Relaxed structures from a DFT study of the recoil ejection of Al from the surface of a rearranged form of amorphous Al2O3 with F

They can include metastable forms, forms that only their symmetry keeps from distorting, and reference structures, such as a clean host or a free molecule. Many lattices were held, and may come from another functional. Learned potentials proposed many of the starting structures, and made any amorphous part.

A slab (36 Al, 8 F, 6 H and 53 O atoms), relaxed in r2SCAN with the first 52 atoms held:
103
Lattice="10.3634 0 0 -0.0736 10.699 0 0 0 25.4" pbc="T T F"
H 0.559 4.656 2
H 9.607 0.713 2.198
H 5.632 10.403 2.731
O 0.467 5.129 2.829
O 9.748 10.666 2.761
H 9.216 6.821 3.071
O 5.081 10.394 3.52
H 5.85 3.325 3.611
H 1.074 0.032 3.696
O 8.667 6.339 3.703
O 9.895 2.857 3.856
O 7.309 9.059 3.923
O 7.395 1.112 4.008
O 5.21 2.731 4.013
O 2.407 3.369 4.13
Al 9.449 4.684 4.081
Al 1.776 5.05 4.104
O 2.843 6.349 4.106
Al 8.641 10.293 4.097
O 1.708 0.529 4.281
Al 1.059 2.227 4.485
Al 5.694 1.061 4.626
O 7.882 4.029 4.639
O 9.609 8.793 4.656
Al 8.473 2.212 4.85
Al 5.698 9.097 4.78
Al 8.071 7.672 4.858
O 3.776 9.044 5.201
Al 3.864 3.176 5.336
O 0.419 4.942 5.326
O 9.387 0.712 5.424
Al 3.141 7.388 5.432
O 4.031 1.361 5.509
O 6.329 7.542 5.528
Al 2.936 10.63 5.5
O 5.972 10.427 5.972
Al 6.879 4.149 6.114
O 0.801 2.328 6.245
O 5.134 4.168 6.174
Al 10.305 8.272 6.16
O 1.593 7.613 6.329
O 9.011 7.104 6.36
O 7.605 2.534 6.503
O 2.728 4.054 6.619
Al 0.226 0.58 6.739
O 4.096 6.629 6.674
Al 0.954 4.024 6.781
O 1.936 10.629 6.955
O 7.274 5.504 7.122
Al 5.875 6.843 7.183
O 9.971 9.604 7.252
Al 4.009 4.947 7.604
Al 8.891 5.938 7.686
Al 5.952 10.183 7.724
O 10.119 4.625 7.927
Al 8.185 1.786 8
Al 1.949 7.225 8.035
O 9.887 1.321 8.223
O 6.325 8.404 8.232
F 4.32 3.224 8.436
O 7.217 0.479 8.469
O 2.472 5.643 8.563
O 5.207 5.763 8.671
O 0.261 7.442 8.69
Al 2.55 10.398 8.685
O 4.432 10.56 8.654
O 2.71 8.535 8.901
Al 10.032 9.144 8.902
F 8.274 3.189 9.05
O 2.327 1.406 9.437
O 8.641 5.891 9.496
O 0.86 10.187 9.584
Al 9.736 4.351 9.748
Al 0.463 1.204 9.764
Al 3.581 2.547 9.855
Al 7.004 8.412 9.936
F 0.498 3.005 10.037
O 8.795 8.553 10
Al 2.317 5.364 10.32
Al 5.068 5.817 10.424
Al 9.962 7.014 10.425
Al 4.87 10.665 10.424
O 0.599 5.505 10.536
O 4.881 1.727 10.744
O 3.339 4.043 10.67
Al 2.828 8.298 10.676
O 6.495 9.962 10.719
O 6.472 6.938 10.762
O 3.487 6.651 10.887
O 9.433 1.133 10.956
Al 7.644 5.523 11.054
O 3.63 9.714 11.137
O 6.113 4.517 11.19
F 1.113 7.953 11.174
O 8.774 4.119 11.288
Al 7.92 0.214 11.475
Al 5.814 2.834 11.829
F 8.88 6.652 11.841
O 7.282 1.835 12.006
Al 8.932 2.544 12.015
F 8.34 9.924 12.709
F 5.055 3.026 13.286
F 9.795 2.575 13.418
